Computed values

When the (010) surface plane of K₂Li₃Br₅ [C2/m] (4.2 Å film) is calculated with hybrid DFT (HSE06), the theoretical minimum direct energy gap is 5.652 eV. When the (010) surface plane of Fr₂Zn₂Te₃ [C2/m] (6.7 Å film) is calculated with HSE12s (remark: doubtful: the cell's symmetry or starting geometry may have kept it from a lower structure), the theoretical minimum direct energy gap is 2.133 eV. When the (110) surface plane of Rb₂PtH₆ [Fm-3m] (8.9 Å film) is calculated with hybrid DFT (HSE06), the theoretical minimum direct energy gap is 5.005 eV. When the (010) surface plane of Ca₂AlGeAs [P2₁/m] (16.9 Å film) is calculated with DFT (r2SCAN), the theoretical minimum direct energy gap is 0.827 eV. We ran hybrid DFT (HSE06) on the (010) surface of ZnBi2F8 [C2/m] (3.7 Å film) and found that its theoretical minimum direct energy gap is 5.514 eV. We ran mBEEF on Ge₂O₃ [R-3] and found that its theoretical minimum direct energy gap is 3.946 eV. We ran HSE06+D3(BJ) on UB₂O₆ [C2] and found that its theoretical minimum direct energy gap is 4.781 eV. When the (001) surface of CdZrF6 [Fm-3m] (4.2 Å film) is calculated with r2SCAN+rVV10, the theoretical minimum direct energy gap is 5.277 eV. When the (100) surface plane of LuCuO₃ [Pnma] (6.1 Å film) is calculated with DFT (PBEsol), the theoretical minimum direct energy gap is 0.287 eV. We ran DFT (PBEsol) on CdC₄N₂H₄Cl₂ [C2/m] and found that its theoretical minimum direct energy gap is 2.653 eV. When SrAg₂Te₂ [P-3m1] is calculated with hybrid DFT (HSE06), the theoretical minimum direct energy gap is 1.717 eV and the directional harmonic mean hole mass ⟨1/mh*⟩⁻¹ is 0.263 m_0. We ran hybrid DFT (HSE06) on the (001) surface plane of Ba₅Sb₄ [Cmce] (9.0 Å film) and found that its theoretical minimum direct energy gap is 1.559 eV.